Computed values

Formula & Case & Functional & Work function φ [eV] \\
\hline
Se4 Sn1 V1 & 2D form & PBEsol & 5.47 \\